{"compound": "Fe_6/α-cristobalite SiO2(101), F coverage 4.9 per nm²", "method": "r²SCAN+rVV10", "remark": "this method missed its lab check; reactions weren't searched for, so a lower one may exist", "energy of a surface-bond-breaking form relative to the ground-state intact form [eV]": 0.05}
{"compound": "Pd_2 supported on CH3-passivated Si(111), every top-layer Si atom capped by a single CH3", "method": "r²SCAN+rVV10", "remark": "a lower structure may have been missed; this method missed its lab check; reactions weren't searched for, so a lower one may exist", "energy of a surface-bond-breaking form relative to the ground-state intact form [eV]": -0.12}